* rhombohedral GaInS3 (space group R3c), (0001)-plane biaxial strain: -3%: r²SCAN mean atomic volume 19.4 A^3/atom